Within r2SCAN+SOC, the (101̄0) surface of SrAgCu₂Sb₂ (P3̄m1, No. 164) (7.6 Å thick film) is found to have a computed electronic band gap of 0.00 eV.